Computed values

compound & space group & system & functional & result \\
\hline
1T'-tantalum ditelluride & #12 & (010) slab, 3.6-Å-thick slab & PBEsol & γ_surf 0.62 J/m² \\
Y4SeSTe4 & #44 & neutral missing Y atom (v_Y) (next to 1 S and 2 Se), cell size N_atoms = 30 & r2SCAN & average outward movement of the atoms coordinating the defect site 0.208 Å; maximum atomic displacement in the host lattice 2.288 Å \\